DFT results

rutile SnO2, N–N complex (N_O–N_O), charge -1, spin 1/2, about Cs symmetry, nucleus: Sn with 5 O at 2.05 to 2.08 Å and 1 N at 2.11 Å, 2.11 Å from the atom with the most spin, mean of 2 alike
functional: HSE06
remark: the isotropic part lacks core polarization
smallest-magnitude principal value of the ¹¹⁹Sn hyperfine tensor: 333 MHz
intermediate-magnitude principal value of the ¹¹⁹Sn hyperfine tensor: 333 MHz
A(¹¹⁹Sn) principal value (largest in magnitude): 363 MHz

beta-Ga2O3 (C2/m), Mg on Ga's site next to Sn on Ga's site, charge +1, spin 1/2, on the Ga site with 6 O at a mean 2.00 Å and the Ga site with 6 O at a mean 2.00 Å, about C1 symmetry, nucleus: Sn with 6 O at 1.99 to 2.11 Å, part of the defect, 4.82 Å from the atom with the most spin
functional: HSE06
remark: the isotropic part lacks core polarization
smallest-magnitude principal value of the ¹¹⁹Sn hyperfine tensor: 0.96 MHz
intermediate-magnitude principal value of the ¹¹⁹Sn hyperfine tensor: 1.54 MHz
A(¹¹⁹Sn) principal value (largest in magnitude): 1.66 MHz

Si, Au–Sn complex (Au_Si–Sn_Si), charge 0, spin 1/2, about Cs symmetry, nucleus: Sn with 3 Si at 2.54 to 2.55 Å and 1 Au at 2.67 Å, part of the defect, 3.83 Å from the atom with the most spin
functional: HSE06
remark: the isotropic part lacks core polarization
smallest-magnitude principal value of the ¹¹⁹Sn hyperfine tensor: 52.8 MHz
intermediate-magnitude principal value of the ¹¹⁹Sn hyperfine tensor: 55.9 MHz
A(¹¹⁹Sn) principal value (largest in magnitude): 89.5 MHz

A-La2O3, Sn-for-La substitution, charge -2, spin 1/2, about C1 symmetry, nucleus: Sn with 3 O at 2.27 to 2.31 Å, part of the defect and with the most spin
functional: HSE06
remark: this charge is never the stable one; the isotropic part lacks core polarization
smallest-magnitude principal value of the ¹¹⁹Sn hyperfine tensor: 49.8 MHz
intermediate-magnitude principal value of the ¹¹⁹Sn hyperfine tensor: 1264 MHz
A(¹¹⁹Sn) principal value (largest in magnitude): 1278 MHz